compound, space group, method, K_0 [GPa]
orthorhombic SnGeSeTe, Pmn21, rVV10, 26
tetragonal Ba2Mg2As2O, I4/mmm, HSE, 44
tetragonal BeZnSn2As4, I-42m, MACE-MPA-0 (machine-learned potential), 64
hexagonal Hf2N2S, P63/mmc, GGA-PBEsol, 184